DFT results

Compound & Symmetry & Theory & Result \\
\hline
BaY$_{3}$Ru & P6$_{3}$/mmc & r2SCAN & magnetic moment 0.1 μB/atom \\
V3Cr2Rh & P4/mmm & r2SCAN & mean spins with what they induce (Cr) 1.59 μB \\